{"compound": "an O vacancy near the interface of HfO2/SiO2 on Si(001)", "system": "2.1 Å into the amorphous SiO2 from interface 2, the first interface of SiO2 with HfO2, at a site bonded to 2 Si", "method": "TASK", "remark": "one site in one model; includes a wider rearrangement of the stack; not converged with the cell's size; the same calculation in HSE06 missed its lab check", "effective correlation energy U for defect charge q = +1 [eV]": -0.52}
{"compound": "gas-phase dissociation SiF(OMe)3 → SiF(OMe)2 + OCH3", "method": "B2GP-PLYP-D3(BJ)//ωB97X-D3(BJ)", "remark": "not checked against measurements", "bond dissociation energy at 0 K [eV]": 5.31}
{"compound": "alpha-quartz SiO2", "space_group": "P3_221", "system": "silver at an interstitial site, 0 charge state, S = 1/2, symmetry close to C2", "method": "r2SCAN on HSE06 geometries", "remark": "this charge is never the stable one", "sum of Ag atomic spin populations [electrons]": 0.34, "sum of O atomic spin populations [electrons]": 0.47, "sum of Si atomic spin populations [electrons]": 0.18}
{"compound": "amorphous In-Ga-Zn oxide (In:Ga:Zn = 1:1:4)", "system": "metal with the most spin at interstitial H (charge 0; with a neutral H atom or a hole on O)", "method": "r²SCAN", "remark": "a learned potential made the glass; the isotropic part lacks core polarization; such forms are almost never the stable ones; most sites ionize in HSE06", "isotropic ⁶⁷Zn hyperfine coupling (mean over 8 sites where that is Zn) [MHz]": -44.0, "isotropic ⁶⁷Zn hyperfine coupling (lowest of 8 sites where that is Zn) [MHz]": -69.0, "isotropic ⁶⁷Zn hyperfine coupling (highest of 8 sites where that is Zn) [MHz]": 7.0, "scatter (1σ) of the isotropic ⁶⁷Zn hyperfine coupling (over 8 sites where that is Zn) [MHz]": 23}
{"compound": "ZrF4 bulk phase", "space_group": "C2/c", "system": "etch reaction ZrF4(s) + 4 CH4(g) → Zr(CH3)4(g) + 4 HF(g)", "method": "rev-vdW-DF2//r2SCAN+rVV10", "remark": "only r2SCAN+rVV10 has a lab check's verdict", "overall reaction energy, normalised to the number of atoms removed [eV]": 11.71}
{"compound": "an O vacancy near the interface of HfO2/SiO2 on Si0.75Ge0.25(001) strained to Si", "system": "0.7 Å into the amorphous SiO2 from interface 1, the upper (001) face of Si0.75Ge0.25 against SiO2, total charge 0, reaction: Si-Si + H2 → Si-H + H-Si", "method": "HSE06", "remark": "one path at one site in one model; the reactants have a lower arrangement; not checked against measurements", "forward reaction barrier [eV]": 1.19, "energy of reaction (final minus initial state) [eV]": -1.21}
{"compound": "Al3Sc(111), Al/Sc-terminated: CN* → C* + N*", "method": "harmonic transition-state theory on rev-vdW-DF2", "remark": "this method missed its lab check on barriers; the surface itself rearranges", "log10(kf/s⁻¹) at 200 °C": 5.7, "log10(kf/s⁻¹) at 300 °C": 7.0, "log10(kf/s⁻¹) at 400 °C": 8.0}
{"compound": "CuAl2", "space_group": "I4/mcm", "system": "free-standing 1.84 nm thick (110) film, 17 atomic layers, both faces Al-terminated and cut 1.35 Å above the next Al layer, with 4.9 N atoms/nm² adsorbed in an ordered layer on the top face, 300 K, current along [1-1-1]", "method": "RPBE on rescaled r2SCAN geometries", "remark": "not checked against measurements", "ballistic electrical conductance per unit transverse length [G₀/nm]": 12.8, "Sharvin conductance per unit area [×10¹⁵ S/m²]": 0.528, "ballistic conductance per unit area relative to bulk": 0.543, "electrical conductivity normalized to the bulk value for the same constant relaxation time": 0.344, "G_bal/G_bal,clean along the same crystal direction": 0.655}
{"compound": "bare β-Si3N4(0001)", "system": "C atom (in C3H8N; bonded to 2 H, N and C) of the adsorbed product of the step Hf(NEtMe)4 → Hf(NEtMe)3* + NEtMe*, coverage 0.67 per nm²", "method": "r2SCAN on r2SCAN+rVV10 geometries", "remark": "the surface is metastable, as it has a lower form; the product may have lower forms", "ground-state q_Bader(C) [e]": 0.42, "Bader charge on core-ionised C, counting the hole's positive charge [e]": -0.73, "screening electrons gained by the adsorbate with the core hole (Bader count, which overstates charge transfer)": 0.16}
{"compound": "Si0.5Ge0.5(100), with OH on each dimer's Si and H on its Ge, on alternate sides of the row", "system": "reaction O-H* + Hf(NMe2)4 → O-Hf(NMe2)3* + HNMe2 (first ligand exchange), 1.22 nm² slab cell", "method": "r2SCAN+rVV10", "remark": "not checked against measurements; one random arrangement of the alloy", "net reaction energy including product desorption, from separated reactants to separated products [eV]": -1.52, "reaction energy from separated reactants to adsorbed products, before desorption [eV]": -2.46, "energy cost of desorbing the gaseous product from the surface [eV]": 0.94}
{"compound": "amorphous In-Ga oxide (In:Ga = 1:1)", "system": "36 In atoms, defect-free, quenched sample 2", "method": "LAK on r2SCAN geometries", "remark": "such values missed their lab check, which had only other elements; a learned potential made the glass", "average absolute nuclear quadrupole coupling constant C_Q of ¹¹⁵In across all sites [MHz]": 217, "mean abs(C_Q) of ¹¹⁵In (13 sites, In–O CN = 5) [MHz]": 216, "mean abs(C_Q) of ¹¹⁵In (23 sites, In–O CN = 6) [MHz]": 217}
{"compound": "gas-phase electron-impact dissociative ionization e + WO2I → WOI⁺ + O + 2e", "method": "CCSD(T)//ωB97X-D3(BJ)", "remark": "not checked against measurements; some of this molecule's thresholds have a large triples correction", "thermodynamic threshold energy at 0 K [eV]": 15.28}